Computed values

We ran DFT-HSE06 on Pb6STeSe4 (No. 8) and found that its ΔH_mix relative to Pb6STe5 (C2/m) and Pb6SSe5 (C2/m) is 4.369 meV per atom.